Calculated properties

crystal  case  method  remark  ionization energy of occupied level 17, counted from the highest, degenerate levels grouped [eV]  ionization energy of occupied level 18, counted from the highest, degenerate levels grouped [eV]  ionization energy of occupied level 19, counted from the highest, degenerate levels grouped [eV]  ionization energy of occupied level 20, counted from the highest, degenerate levels grouped [eV]  ionization energy of occupied level 21, counted from the highest, degenerate levels grouped [eV]
gaseous SiMe3(OAc)  name: (acetato)trimethylsilane  G0W0@ωB97X-D3(BJ)//ωB97X-D3(BJ)  not checked against measurements  22.2  23.2  24.2  30.8  33.3